Calculations on an isolated Fe adatom on clean β-Si₃N₄(0001) (unreacted with the surface) with rev-vdW-DF2 (remark: the same calculation in r2SCAN+rVV10 missed its lab check; the surface is metastable, as it has a lower form) yield a single-atom adsorption strength relative to the gas-phase atom (higher = more strongly bound) of 4.61 eV.

Calculations on the Be_B-Mg_B complex in cubic BN (charge -1, spin 1/2, about Cs symmetry, nucleus: N with 2 B at 1.49 Å, 1 Be at 1.64 Å and 1 Mg at 1.85 Å, with the most spin) with r2SCAN on HSE06 geometries yield a quadrupolar coupling constant C_Q for nitrogen-14 of 2.27 MHz and a spin density integrated over the atom's Voronoi cell of 0.487 electrons.